First-principles data

At the HISS level, LaTa₂Fe₃ (1 1 0) [P4/mmm] (d_slab = 4.3 Å) shows a calculated band gap Eg of 0.00 eV. At the PBEsol level, ZrSc₂Ir₆Co₃ [C2/m] shows a D(E) averaged from about 0.4 eV below to about 0.4 eV above EF of 1.139 states/eV per atom, a spin polarization ratio near the Fermi energy of -14.90 %, a GH of 118.7 GPa, a polycrystalline Young's modulus (Hill) of 306.4 GPa, a highest Γ-point phonon frequency of the simulation cell of 294.1 cm-1 and a max. atomic spin moment ms of 0.447 μ_B. According to OFR2, a Pb atom occupying a Sn lattice site (Pb_Sn) in ZrNbSn [I4/mmm] (1 out of 10) has a D(E) averaged from about 0.4 eV below to about 0.4 eV above EF of 0.608 states/eV per atom. At the r²SCAN+D3(BJ)-ATM level, an isolated sheet of SnSb₃Te₆ (remark: doubtful) shows a D(E) averaged from about 0.4 eV below to about 0.4 eV above EF of 0.340 states/eV per atom. According to PBEsol, a neutral Ga monovacancy (V_Ga) (site 3 of 4) in Ga₄B₃As₇ [Cm] (cell size N_atoms = 42) has a calculated occupied-unoccupied gap of 0.000 eV. At the PBEsol level, the (11-20) surface of Al4P2AsSb [P3m1] (10.0 Å film) shows a surface energy of 0.64 J/m². At the LAK level, a neutral Mo monovacancy (V_Mo) in ZrTiMoPd [F4̄3m] (cell size N_atoms = 32) shows a D(E) averaged from about 0.4 eV below to about 0.4 eV above EF of 0.628 states/eV per atom. At the r²SCAN level, a neutral La-on-Cu antisite (site 1 of 2) in La2Cu3Ga [Fmmm] (36-atom cell) shows an average nearest-neighbor outward relaxation at the defect site of 0.244 Å and a maximum host-atom displacement of 0.286 Å. At the HSE06 level, an isolated sheet of GeBiTe₃ [P2₁/m] (1-layer-thick film) (remark: doubtful) shows a D(E) averaged from about 0.2 eV below to about 0.2 eV above EF of 0.328 states/eV per atom. At the PBEsol level, a Cr atom occupying a Li lattice site (Cr_Li) in antifluorite Li₂O (1 out of 32) shows a cell parameter a of 4.624 Å, a mean distance between the dopant and its 4 nearest neighbours of 2.114 Å and a per-atom volume change ΔV/V0 of 2.513 %. At the r²SCAN+SOC level, Au substituting for Ti in TiS [P63/mmc] (1 in 18) shows a D(E) averaged from about 0.4 eV below to about 0.4 eV above EF of 0.655 states/eV per atom. According to optB88-vdW, BaSr₄Ca₈ (1 1 0) [C2/m] (d_slab = 15.5 Å) has a WF of 2.67 eV. According to PBEsol, the (100) surface of WMo2Ge6 [Fmmm] (9.3 Å film) has a D(E) averaged from about 0.2 eV below to about 0.2 eV above EF of 0.664 states/eV per atom. At the SOGGA11 level, a neutral Mg monovacancy (V_Mg) in MgRh₂NiN [P4/mmm] (vs. pure elements, 30 atoms/cell) (remark: doubtful: it includes the strain energy of another functional's geometry) shows a defect formation energy of 2.30 eV. According to PBEsol, a neutral P monovacancy (V_P) (site 4 of 4) in GaAl₇P₄As₄ [P1] (cell size N_atoms = 32) (remark: doubtful) has a cell spin magnetic moment of 0.333 μ_B and a max. atomic spin moment ms of 0.037 μ_B. According to r²SCAN, a neutral Mo monovacancy (V_Mo) (site 2 of 3) in WMo₃N₂ [P4̄m2] (cell size N_atoms = 24) has a D(E) averaged from about 0.4 eV below to about 0.4 eV above EF of 0.513 states/eV per atom.